Simulation summary

Al(111) on a NiSi(210) substrate by r²SCAN+rVV10 (remark: this method failed its lab check) -> W_sep 2.39 J m-2, work of adhesion (capped at twice the metal surface energy) 2.06 J m-2, Young–Dupré contact angle 0 °